trigonal Cu2ZrP2 (space group P-3m1) by phonons alone in PBEsol, at 300 K -> electron mean free path at 300 K 19.8 nm
trigonal YLaBr2 (space group P-3m1) by phonons alone in PBEsol, at 300 K -> electron mean free path at 300 K 13.5 nm
SrRhHgH (space group P-6m2) by phonons alone in PBEsol, at 300 K -> electron mean free path at 300 K 16.9 nm
cubic AuTcSc2 (space group Fm-3m) by phonons alone in r²SCAN, at 300 K -> electron mean free path at 300 K 29.1 nm
rhombohedral In3Se4 (space group R-3m) by phonons alone in PBEsol, at 300 K -> electron mean free path at 300 K 8.1 nm
Ag4O (space group P-43m) by phonons alone in PBEsol, at 300 K -> electron mean free path at 300 K 20.4 nm
orthorhombic ZnMg4Sr (space group Cmcm) by phonons alone in PBEsol, at 300 K -> electron mean free path at 300 K 14.1 nm
orthorhombic TiGe2 (space group Cmcm) by phonons alone in PBEsol, at 300 K -> electron mean free path at 300 K 10.5 nm
tetragonal Al5CoY (space group P4/mmm) by phonons alone in PBEsol, at 300 K -> electron mean free path at 300 K 17.7 nm
tetragonal BePt2 (space group I4/mmm) by phonons alone in PBEsol, at 300 K -> electron mean free path at 300 K 17.7 nm
NaTl-type ZnLi by phonons alone in PBEsol, at 300 K -> electron mean free path at 300 K 12.0 nm
trigonal Ni2CeKP2 (space group P-3m1) by phonons alone in PBEsol, at 300 K -> electron mean free path at 300 K 13.3 nm
orthorhombic IrScGe (space group Pnma) by phonons alone in PBEsol, at 300 K -> electron mean free path at 300 K 5.5 nm
NiAs-type ScTe by phonons alone in PBEsol, at 300 K -> electron mean free path at 300 K 4.1 nm
ThRu2Si2 (space group I4/mmm) by phonons alone in PBEsol, at 300 K -> electron mean free path at 300 K 7.9 nm
cubic Ru2MoSc (space group Fm-3m) by phonons alone in r²SCAN, at 300 K -> electron mean free path at 300 K 2.4 nm
Nb2CAs MAX phase (space group P63/mmc) by phonons alone in PBEsol, at 300 K -> electron mean free path at 300 K 7.6 nm
rhombohedral Ag3Li2 (space group R-3m) by phonons alone in r²SCAN, at 300 K -> electron mean free path at 300 K 18.8 nm
trigonal Sn2CuPd (space group P-3m1) by phonons alone in PBEsol, at 300 K -> electron mean free path at 300 K 12.5 nm
beta-brass (ZnCu) (space group Pm-3m) by phonons alone in r²SCAN, at 300 K -> electron mean free path at 300 K 18.7 nm
tetragonal BiAg3Mg4 (space group P4/mmm) by phonons alone in PBEsol, at 300 K -> electron mean free path at 300 K 12.7 nm
orthorhombic Al2ThLa5 (space group Amm2) by phonons alone in PBEsol, at 300 K -> electron mean free path at 300 K 0.8 nm
rutile RuO2 by phonons alone in PBEsol, at 300 K -> electron mean free path at 300 K 4.3 nm
Ti2CS MAX phase by phonons alone in PBEsol, at 300 K -> electron mean free path at 300 K 20.7 nm